Computed values

| formula | space group | theory | result |
|---|---|---|---|
| Pb4Bi3Fe2Cr3O16 | #156 | r2SCAN+U | V/N 14.9 Å^3/atom |
| SrIn2P2 | #194 | r2SCAN+rVV10 | formation enthalpy -0.78 eV/atom |
| K2SnSi3As6 | C2/c | DFT-r2SCAN | V/N 26.8 Å^3/atom |
| Cs4Al2O5 | #62 | DFT-r2SCAN | calculated band gap 3.18 eV |